{"formula": "Ba3Ru2O7", "sg": "#139", "xc": "r2SCAN+DMFT at 600 K, paramagnetic", "largest instantaneous local moment along one axis by DMFT [μB]": 1.81, "paramagnet's largest lasting local moment along one axis by DMFT [μB]": 1.16, "paramagnet's gap by DMFT [eV]": 0.0}
{"formula": "Fe9O10", "sg": "#2", "xc": "PBEsol+DMFT at 600 K, paramagnetic", "largest instantaneous local moment along one axis by DMFT [μB]": 4.79, "paramagnet's largest lasting local moment along one axis by DMFT [μB]": 4.77}
{"formula": "TmNiO3", "sg": "Pnma", "xc": "r2SCAN+DMFT at 600 K, paramagnetic", "remark": "4f moments left out", "largest instantaneous local moment along one axis by DMFT [μB]": 1.74, "paramagnet's largest lasting local moment along one axis by DMFT [μB]": 1.59}
{"formula": "Pb3Fe2F12", "sg": "#2", "xc": "PBEsol+DMFT at 600 K, paramagnetic", "largest instantaneous local moment along one axis by DMFT [μB]": 4.82, "paramagnet's largest lasting local moment along one axis by DMFT [μB]": 4.80, "gap of the paramagnet by DMFT [eV]": 4.58}
{"formula": "ZnV3O8", "sg": "#45", "xc": "r2SCAN+DMFT at 600 K, paramagnetic", "largest instantaneous local moment along one axis by DMFT [μB]": 1.59, "paramagnet's largest lasting local moment along one axis by DMFT [μB]": 0.97, "gap of the paramagnet by DMFT [eV]": 1.2}
{"formula": "Ca8Zn3CoSi8O28", "sg": "P-4", "xc": "PBEsol+DMFT at 600 K, paramagnetic", "largest instantaneous local moment along one axis by DMFT [μB]": 2.89, "paramagnet's largest lasting local moment along one axis by DMFT [μB]": 2.86, "gap of the paramagnet by DMFT [eV]": 3.39}
{"formula": "CsFeF3", "sg": "#15", "xc": "PBEsol+DMFT at 600 K, paramagnetic", "largest instantaneous local moment along one axis by DMFT [μB]": 3.94, "paramagnet's largest lasting local moment along one axis by DMFT [μB]": 3.93, "gap of the paramagnet by DMFT [eV]": 5.1}
{"formula": "LiLa2MoO6", "sg": "P21/c", "xc": "PBEsol+DMFT at 600 K, paramagnetic", "largest instantaneous local moment along one axis by DMFT [μB]": 1.62, "paramagnet's largest lasting local moment along one axis by DMFT [μB]": 0.84, "gap of the paramagnet by DMFT [eV]": 0.0}
{"formula": "NaNi3O5", "sg": "#62", "xc": "r2SCAN+DMFT at 600 K, paramagnetic", "largest instantaneous local moment along one axis by DMFT [μB]": 1.84, "paramagnet's largest lasting local moment along one axis by DMFT [μB]": 1.76}
{"formula": "SrNi4O8", "sg": "#166", "xc": "PBEsol+DMFT at 600 K, paramagnetic", "largest instantaneous local moment along one axis by DMFT [μB]": 1.85, "paramagnet's largest lasting local moment along one axis by DMFT [μB]": 1.78, "gap of the paramagnet by DMFT [eV]": 0.8}
{"formula": "FeO (iron(II) oxide)", "sg": "#15", "xc": "PBEsol+DMFT at 600 K, paramagnetic", "largest instantaneous local moment along one axis by DMFT [μB]": 3.87, "paramagnet's largest lasting local moment along one axis by DMFT [μB]": 3.85, "gap of the paramagnet by DMFT [eV]": 2.41}
{"formula": "Fe2GeO5", "sg": "#2", "xc": "PBEsol+DMFT at 600 K, paramagnetic", "largest instantaneous local moment along one axis by DMFT [μB]": 4.75, "paramagnet's largest lasting local moment along one axis by DMFT [μB]": 4.73, "gap of the paramagnet by DMFT [eV]": 4.2}
{"formula": "olivine-type lithium cobalt arsenate", "xc": "PBEsol+DMFT at 600 K, paramagnetic", "largest instantaneous local moment along one axis by DMFT [μB]": 2.91, "paramagnet's largest lasting local moment along one axis by DMFT [μB]": 2.89, "gap of the paramagnet by DMFT [eV]": 3.35}
{"formula": "MgMnN2", "sg": "#62", "xc": "PBEsol+DMFT at 600 K, paramagnetic", "largest instantaneous local moment along one axis by DMFT [μB]": 3.12, "paramagnet's largest lasting local moment along one axis by DMFT [μB]": 2.79, "paramagnet's gap by DMFT [eV]": 0.0}
{"formula": "Sr3Rh2O7", "sg": "#139", "xc": "r2SCAN+DMFT at 600 K, paramagnetic", "largest instantaneous local moment along one axis by DMFT [μB]": 1.36, "paramagnet's largest lasting local moment along one axis by DMFT [μB]": 0.41, "paramagnet's gap by DMFT [eV]": 0.0}
{"formula": "Ag3Hf2F14", "sg": "C2/m", "xc": "r2SCAN+DMFT at 600 K, paramagnetic", "largest instantaneous local moment along one axis by DMFT [μB]": 0.96, "paramagnet's largest lasting local moment along one axis by DMFT [μB]": 0.92, "gap of the paramagnet by DMFT [eV]": 4.2}
{"formula": "Fe2GeO4", "sg": "Fd-3m", "expt.": "optical gap = 2.3 eV (spinel, single crystal, approximate, optical absorption edge)", "xc": "PBEsol+DMFT at 600 K, paramagnetic", "largest instantaneous local moment along one axis by DMFT [μB]": 3.88, "paramagnet's largest lasting local moment along one axis by DMFT [μB]": 3.86, "gap of the paramagnet by DMFT [eV]": 1.8}
{"formula": "Li4Mo3O8", "sg": "#5", "xc": "r2SCAN+DMFT at 600 K, paramagnetic", "largest instantaneous local moment along one axis by DMFT [μB]": 1.67, "paramagnet's largest lasting local moment along one axis by DMFT [μB]": 0.33, "gap of the paramagnet by DMFT [eV]": 0.0}
{"formula": "Ni2SnO4", "sg": "Fd-3m", "xc": "PBEsol+DMFT at 600 K, paramagnetic", "largest instantaneous local moment along one axis by DMFT [μB]": 1.90, "paramagnet's largest lasting local moment along one axis by DMFT [μB]": 1.87, "gap of the paramagnet by DMFT [eV]": 2.38}